Computed values

Compound	Symmetry	System	Functional	Remark	Result
a free-standing (101) film of 8 cation layers cut from polar orthorhombic (Pca21) HfO2	-	polar axis c, with 1 × (O replaced by 2 Cl) on each face per 36 Å² cell	r2SCAN+rVV10	not checked against measurements; includes the effect of the field from its faces' net charge; it may have no barrier to the lower form; only metastable	surface excess energy per unit area, averaged over the top and bottom surfaces and referenced to the crystal and free HCl and H2O at 0 K 1.089 J m-2; ΔE vs. bulk m-phase (P21/c) and free HCl and H2O at 0 K 354.0 meV per cation; energy relative to the most stable structure found for this film 71 meV per cation
second intermediate in the aqueous cleavage of the Si-Sb bond of Si(OH)3-SbH2 (a cluster model of antimony-doped silicon) by F⁻	-	3 further explicit waters, etchant at 1 mol/L, associative path; at this point: with the bond broken and a new group on the center	ωB97M-V/SMD//B3LYP-D4	-	IAO charge on the central Si atom 1.99 e; IAO-derived partial atomic charge on the Sb being displaced -0.55 e; Si-F WBO (newly formed bond) 0.60
rock-salt PbSe	Fm-3m	Er dopant on a Pb site, Δμ_i = 0 for all elements, relative to the elemental phases	rev-vdW-DF2 with HSE06 band edges	the guest's 4f shell is frozen; not checked against measurements	formation energy with the Fermi level at midgap -3.24 eV; thermodynamically stable charge state at E_F = E_VBM + E_g/2 1 e
gaseous Ni(acac)(CH3)	-	acac: acetylacetonate	PW6B95-D3(BJ)//ωB97X-D3(BJ)	the singlet is spin-contaminated, so the true gap may be twice this	energy of the singlet state with respect to the triplet state 27.0 kJ mol⁻¹
amorphous In-Ga-O with In:Ga = 1:1	-	O atom (bonded to 1 In and 2 Ga; to 2 In and 2 Ga without the defect; 2.91 Å from the defect) at interstitial H (charge -1; as a hydroxyl; nearest metals Ga at 2.3 Å, Ga at 2.6 Å, In at 2.6 Å, Ga at 2.6 Å and In at 2.7 Å)	DFT (r2SCAN)	such values missed their lab check; a learned potential made the glass; metals trap two of the electrons, and in HSE06 such forms are almost never as stable as charge +1; includes a lasting rearrangement of the glass	electric quadrupole coupling constant C_Q of the O-17 nucleus 5.25 MHz; quadrupole asymmetry parameter η 0.49
short-circuited TiN(111)/Pca2_1-HfO2(001)/TiN(111) heterostructure with each electrode terminated by its Ti plane	-	8 cation planes thick, rock-salt TiN strained to fit the film, abrupt single-domain model, polarization counted from cubic fluorite, with 1/2 O removed and 1/2 F added for each outermost cation at its top interface, at the bottom electrode	TASK on r2SCAN+rVV10 geometries	the same calculation in r2SCAN+rVV10 missed its lab check; includes any change in the interface's bonding	change in electron Schottky barrier height on polarization reversal (P away from minus toward the electrode) -0.19 eV
amorphous silicon nitride with excess silicon and 13 at.% incorporated H (SiN:H, simulated as Si52N56H16)	-	reaction Si-H + H2 → Si-H + H2 of one molecule with one Si-H bond, at one 1.5 Å bond picked for a low transition state, with the attacked Si bonded to 1 H, 1 N and 2 Si, and the leaving H to 1 Si	r2SCAN+rVV10	the glass is a bond-switching model; an exchange, so it measures only a rearrangement of the glass; the search may have missed a lower form	zero-point contribution to the reaction energy (referenced to the isolated molecule and the empty glass, by-product in the gas phase) 0.00 eV
Co at the coincidence interface of Rh(111) with TiN(001)	-	most stable site, one solute atom per 1.00 nm², matched at 16:11 surface cells, rotated by 4.3°, TiN strained by 2.4% and -0.8%	DFT (r2SCAN)	an idealized interface, with no sites tried inside the TiN	shortest Co-Rh distance from the solute 2.59 Å; Q_Bader(Co solute) 0.49 e; Hirshfeld-projected local moment on the Co impurity atom 2.15 Bohr magnetons; Co solute Voronoi volume 13.3 Å3
zincite (ZnO)	-	defect pair of a S dopant on an O site and a S dopant on an O site, charge +1, spin 1/2, about Cs symmetry, nucleus: O with 4 Zn at 1.94 to 1.98 Å, 3.33 Å from the atom with the most spin, mean of 2 alike	hybrid DFT (HSE06)	this charge is never the stable one	¹⁷O hyperfine coupling (A_xx + A_yy + A_zz)/3 -1.17 MHz; ¹⁷O anisotropic hfi parameter (A∥ − a)/2 -1.32 MHz; ¹⁷O quadrupolar coupling constant C_Q -0.77 MHz; η 0.70; spin density integrated over the atom's Voronoi cell 0.007 electrons; PAW-sphere p spin population of the atom 0.006 electrons
lone Ta adatom at a square-microfaceted A step on Ir(111)	-	-	r2SCAN+rVV10	-	energy change for attachment to the step from the lower terrace, relative to the terrace site -1.636 eV
CH2CH2I on CH2CHCH2-precovered Ru(0001) (2.9 CH2CHCH2/nm²)	-	surface cell area 1.02 nm²	optB88-vdW//rev-vdW-DF2	the same calculation in rev-vdW-DF2 missed its lab check on clean surfaces; an adsorbed state may be short-lived	reaction energy to form it from the gases CH4, HI and H2 1.14 eV
amorphous In-Ga-O with In:Ga = 3:1	-	O atom (bonded to 4 In; 2.86 Å from the defect) at interstitial H (charge +1; as a hydroxyl; nearest metals In at 2.5 Å, In at 2.7 Å, In at 2.9 Å, In at 3.2 Å and In at 3.3 Å)	HSE06 on r2SCAN geometries	such values missed their lab check; a learned potential made the glass	electric quadrupole coupling constant C_Q of the O-17 nucleus -2.02 MHz
(101) surface of α-cristobalite SiO2 with OCH3 at a coverage of 4.9 nm⁻²	-	Al atom (in CH3AlCl; bonded to C and Cl, and to 2 O of the surface) of reacted AlMe2Cl (split into CH3AlCl (on O) and C2H6 (with CH3 from the slab, with no bond to the surface)), coverage = 0.61/nm2	r2SCAN ΔSCF on r2SCAN+rVV10 geometries	not checked against measurements; other products may be lower	Al 2p3/2 core-level shift with respect to Al bound to 2 C and Cl in gaseous dimethylaluminum chloride -1.71 eV; initial-state component of the Al 2p3/2 core-level binding energy shift, referenced to Al bonded to 2 C and Cl in isolated gas-phase AlMe2Cl -0.90 eV; final-state effect on the aluminum 2p3/2 binding-energy shift relative to aluminum bonded to 2 C and Cl in gas-phase dimethylaluminium chloride -0.81 eV
amorphous-phase In2O3	-	O atom (bonded to 3 In; 3.05 Å from the defect) at an O vacancy holding one H (charge +1; as H on metal; the missing O was bonded to 4 In; nearest metals In at 2.0 Å, In at 2.1 Å, In at 2.2 Å, In at 2.9 Å and In at 3.5 Å)	HSE06 on r2SCAN geometries	such values missed their lab check; a learned potential made the glass	electric quadrupole coupling constant C_Q of the O-17 nucleus 5.30 MHz
amorphous Ga-Zn oxide (Ga:Zn = 2:1)	-	O atom (bonded to 2 Ga and 1 Zn; to 2 Ga and 2 Zn without the defect; 2.86 Å from the defect) at interstitial H (charge +1; as a hydroxyl; nearest metals Zn at 2.4 Å, Ga at 2.4 Å, Ga at 2.5 Å, Zn at 2.6 Å and Ga at 2.7 Å)	LAK on r2SCAN geometries	such values missed their lab check; a learned potential made the glass	electric quadrupole coupling constant C_Q of the O-17 nucleus 4.43 MHz
vitreous MgAl2O4	-	one Ne atom, at the minimum-energy site of one simulation cell, centre 2.46 Å from the closest atom of the guest-free glass, closest contact Ne···Al = 2.51 Å	r2SCAN on r2SCAN+rVV10 geometries	not checked against measurements; a learned potential made the glass	solution energy (relative to the free gas, negative if bound) 0.52 eV